DFT results

| Compound | Case | Theory | Remark | Molecular adsorption energy (negative if bound) [eV] |
|---|---|---|---|---|
| methyl-terminated amorphous SiO2 with residual OH (2.8 Si-CH3 and 1.4 OH per nm²), a model of SiOCH | tricarbonyl(trimethylenemethane)ruthenium adsorbed on a full inhibitor layer of butylphosphonic acid (bound by BuPO3H2 + OH* → PC4H10O3* + H2O; 0.7 per nm²), 1.45 nm² periodic slab model | ωB97M-V//r2SCAN+rVV10 | not checked against measurements; one patch of a glass that a learned potential made; the slab may have a lower form | -0.65 |